Formula & System & Method & Remark & Result \\
\hline
C in place of one Ti atom 5.1 Å below the Si/Ti-terminated TiSi(210) surface & axes b < c < a, C relaxes off the site & RPBE on rescaled rev-vdW-DF2 geometries & the same calculation in rev-vdW-DF2 missed its lab check on pure metals & reaction energy for C substitution on the Ti site, consuming CH$_4$(g) and producing 2 H$_2$(g) and Ti(s) 5.90 eV \\
Y substituting for Nb in amorphous Ni$_{60}$Nb$_{40}$ & averaged over sites & r2SCAN & not checked against measurements; a learned potential made the glass; only 2 sites gave a value & substitution energy relative to bulk Y and bulk Nb 0.40 eV \\
Nb on Ti's site in amorphous Ti47N33O20 & mean over sites & PBEsol on r²SCAN geometries & not checked against measurements; a learned potential made the glass & substitution energy relative to bulk Nb and bulk Ti 1.14 eV \\
Sc_Al in CoAl(110) (Al/Co-terminated, site depth 4.1 Å) & - & BEEF-vdW on rescaled rev-vdW-DF2 geometries & the same calculation in rev-vdW-DF2 missed its lab check on pure metals & Sc_Al defect formation energy with chemical potentials from solid Sc and solid Al 0.68 eV \\
Ti in place of one Si atom 5.1 Å below the Si-terminated C49-TiSi2(021) surface & axes a < c < b & RPBE on rescaled rev-vdW-DF2 geometries & the same calculation in rev-vdW-DF2 missed its lab check on pure metals; the real surface would probably be partly covered by its own adatoms & Ti_Si defect formation energy with chemical potentials from solid Ti and solid Si 1.20 eV \\
Ir in place of one Si atom 3.2 Å below the Si-terminated Mo3Si(110) surface & - & rev-vdW-DF2 & this method missed its lab check on pure metals & Ir_Si defect formation energy with chemical potentials from solid Ir and solid Si 0.98 eV \\
Pd(100) slab with a single H-for-Pd substitution at 3.9 Å depth & H at the side of the vacancy, vacancy formation included & BEEF-vdW on rescaled rev-vdW-DF2 geometries & the same calculation in rev-vdW-DF2 missed its lab check on pure metals & E$_{subst}$(H_Pd) relative to ½ H$_2$(g) and Pd(s) 1.03 eV \\
B substituting for W in amorphous W$_{36}$Si$_{14}$N$_{50}$ & averaged over sites & PBEsol on r²SCAN geometries & not checked against measurements; a learned potential made the glass & substitution energy relative to bulk B and bulk W 0.14 eV \\
Be on Ti's site in amorphous Ti38B25N37 & mean over sites & RPBE on r²SCAN geometries & not checked against measurements; a learned potential made the glass & substitution energy relative to bulk Be and bulk Ti 1.60 eV \\
Zr substituting for W in amorphous Ni$_{55}$W$_{45}$ & averaged over sites & r2SCAN & not checked against measurements; a learned potential made the glass; only 1 site gave a value & substitution energy relative to bulk Zr and bulk W -0.69 eV \\
Zr in place of one Ti atom 0.2 Å below the Si/Ti-terminated Ti5Si3(0001) surface & - & RPBE on rescaled rev-vdW-DF2 geometries & the same calculation in rev-vdW-DF2 missed its lab check on pure metals & Zr_Ti defect formation energy with chemical potentials from solid Zr and solid Ti -0.12 eV; ΔE$_{seg}$ (this site minus the equivalent site at 5.1 Å depth) -0.01 eV \\
Ag on Ru's site in amorphous Ru50Ti50 & mean over sites & r2SCAN & not checked against measurements; a learned potential made the glass & substitution energy relative to bulk Ag and bulk Ru 1.20 eV \\
Ir-for-Si substitution at one site in the top plane of the Si-terminated hexagonal MoSi$_2$(10$\bar{1}$1) surface & - & rev-vdW-DF2 & this method missed its lab check on pure metals; metastable, as a structure with a displaced host atom lies lower & Ir_Si defect formation energy with chemical potentials from solid Ir and solid Si 1.50 eV; ΔE$_{seg}$ (this site minus the equivalent site at 4.5 Å depth) -0.26 eV \\
PtSi(011) slab with one Pd atom substituted at the Pt site 4.0 Å below its Si-terminated surface & crystal axes b, a, c in order of increasing length & RPBE on rescaled rev-vdW-DF2 geometries & the same calculation in rev-vdW-DF2 missed its lab check on pure metals & Pd_Pt defect formation energy with chemical potentials from solid Pd and solid Pt 0.22 eV \\
Ir in place of one Si atom 0.6 Å below the Ni-terminated δ-Ni2Si(100) surface & axes b < a < c & rev-vdW-DF2 & this method missed its lab check on pure metals; the clean slab may be magnetic & Ir_Si defect formation energy with chemical potentials from solid Ir and solid Si 2.38 eV \\
Rh(111) slab with a single Sc-for-Rh substitution at 4.3 Å depth & - & RPBE on rescaled rev-vdW-DF2 geometries & the same calculation in rev-vdW-DF2 missed its lab check on pure metals & Sc_Rh defect formation energy with chemical potentials from solid Sc and solid Rh -1.87 eV \\
Rh in place of one Ta atom 4.0 Å below the Al-terminated Al3Ta(110) surface & - & RPBE on rescaled rev-vdW-DF2 geometries & the same calculation in rev-vdW-DF2 missed its lab check on pure metals & Rh_Ta defect formation energy with chemical potentials from solid Rh and solid Ta -0.47 eV \\
Re substituting for Ti in amorphous TiSi & averaged over sites & RPBE on r²SCAN geometries & not checked against measurements; a learned potential made the glass & substitution energy relative to bulk Re and bulk Ti 0.89 eV \\
Sb substituting for Ti in amorphous Ti$_{42}$Si$_8$N$_{50}$ & averaged over sites & RPBE on r²SCAN geometries & not checked against measurements; a learned potential made the glass & substitution energy relative to bulk Sb and bulk Ti 4.29 eV \\
Sb in place of one Sc atom 4.8 Å below the Sc-terminated ScSi(010) surface & axes c < a < b & BEEF-vdW on rescaled rev-vdW-DF2 geometries & the same calculation in rev-vdW-DF2 missed its lab check on pure metals & ΔE for host + SbH$_3$(g) → host with Sb in place of one Sc + 3/2 H$_2$(g) + Sc(s) 1.97 eV \\
Sc in place of one Si atom in the top plane of the Ru/Si-terminated CsCl-type RuSi(110) surface & - & RPBE on rescaled rev-vdW-DF2 geometries & the same calculation in rev-vdW-DF2 missed its lab check on pure metals & Sc_Si defect formation energy with chemical potentials from solid Sc and solid Si -0.86 eV; ΔE$_{seg}$ (this site minus the equivalent site at 4.2 Å depth) -0.28 eV \\
Be substituting for Nb in amorphous NbN & averaged over sites & r2SCAN & not checked against measurements; a learned potential made the glass & substitution energy relative to bulk Be and bulk Nb 1.26 eV \\
Ta substituting for Zr in amorphous ZrB$_2$ & averaged over sites & PBEsol on r²SCAN geometries & not checked against measurements; a learned potential made the glass & substitution energy relative to bulk Ta and bulk Zr 0.57 eV \\
Zr substituting for Ta in amorphous Ta$_{50}$N$_{32}$O$_{18}$ & averaged over sites & r2SCAN & not checked against measurements; a learned potential made the glass & substitution energy relative to bulk Zr and bulk Ta -0.71 eV \\